Calculated properties

HSE06 gives one F atom replacing one O atom in a-InGaZnO4 cooled at a rate of 270 K ps⁻¹ (mean over 3 sites with 1 In + 1 Ga + 1 Zn around the defect's anion) (remark: a learned potential made the glass; not checked against measurements; a lower hop is often missed; one hop doesn't show how mobile it is) a minimum F jump barrier, charge state +1 of 1.28 eV.
r2SCAN gives an O atom (bonded to 2 Ga and 1 Zn; to 3 Ga without the defect; 3.86 Å from the defect) at interstitial H (charge -1; as a hydroxyl; nearest metals Ga at 2.3 Å, Zn at 2.5 Å, Ga at 2.7 Å, Zn at 2.8 Å and Ga at 2.9 Å) in gallium zinc oxide (amorphous, 2 Ga per 1 Zn) (remark: such values missed their lab check; a learned potential made the glass; metals trap two of the electrons) a ¹⁷O C_Q of 5.63 MHz and an asymmetry parameter of the nuclear quadrupole interaction of 0.41.
r2SCAN on r2SCAN+rVV10 geometries gives adsorbed atomic O on bare bixbyite In2O3(111) (coverage 0.56 per nm²) (remark: a bond of the surface opens) an E_vac(with adsorbate) − E_vac(without adsorbate) of 0.27 eV.
r2SCAN gives an O atom (bonded to 2 In and 1 Ga; 3.66 Å from the defect) at an O vacancy (charge +2; the missing O was bonded to 3 In and 1 Ga; nearest metals Ga at 1.8 Å, In at 2.1 Å, In at 2.1 Å, In at 2.6 Å and Ga at 3.8 Å) in indium gallium oxide (amorphous, 2 In per 1 Ga) (remark: such values missed their lab check; a learned potential made the glass; includes a lasting rearrangement of the glass) a ¹⁷O C_Q of 5.51 MHz and an asymmetry parameter of the nuclear quadrupole interaction of 0.53.